According to LDA, Pt6GeGaSi in P-6 has a density of states within about 0.4 eV of the Fermi level of 0.371 states/eV per atom.
At the PBE level, Ti2TaN3 in P-3m1 shows a density of states within about 0.4 eV of the Fermi level of 0.421 states/eV per atom.
According to LDA, LaSc3 in Pm-3m has a density of states within about 0.4 eV of the Fermi level of 1.607 states/eV per atom, a shear modulus (Hill average) of 14.32 GPa, a Young's modulus (Hill average) of 39.14 GPa, an energy of mixing from La and Sc in the Fm-3m structure of 59.26 meV/atom and a Poisson's ratio (Hill average) of 0.367.
At the RPBE level, a neutral Ti vacancy in TiMo3N4 in P-6m2 (32-atom cell) shows a density of states within about 0.4 eV of the Fermi level of 0.407 states/eV per atom.